Computed values

orthorhombic Zn4MnSe4S in Imm2
functional: r²SCAN
per-axis rms displacement of Zn atoms from equilibrium at 0 K: 0.049 angstrom
per-axis rms displacement of Mn atoms from equilibrium at 0 K: 0.050 angstrom
per-axis rms displacement of Se atoms from equilibrium at 0 K: 0.042 angstrom
per-axis rms displacement of S atoms from equilibrium at 0 K: 0.052 angstrom